Calculated properties

When sigma-5 (210)[001] symmetric tilt grain boundary in fcc Cu with Ge impurity (1 solute atom per 0.86 nm²) is calculated with RPBE (remark: the same calculation in r2SCAN missed its lab check), the segregation energy from a substitutional site in bulk Cu (negative if bound) (most stable site) is -0.35 eV.